Simulation summary

* LiCl2 in P-1, triclinic, (100) surface plane, 10.5 Å film: HISS (remark: doubtful: it includes the strain energy of another functional's geometry) surface energy γ 0.11 J/m²
* GaIn5P4Sb2 in Cm, monoclinic, neutral native antimony interstitial, 36-atom cell: r2SCAN meta-GGA theoretical energy gap between occupied and unoccupied states 0.000 eV
* SnFe3Hf2 in P63/mmc, hexagonal, neutral hafnium vacancy defect, 36-atom cell: WC (remark: doubtful) net spin magnetic moment per cell 25.76 Bohr magnetons
* Al3CuNi in R3m, rhombohedral, (11-20) surface plane, 8.3 Å film: DFT-LDA work function Φ 4.46 eV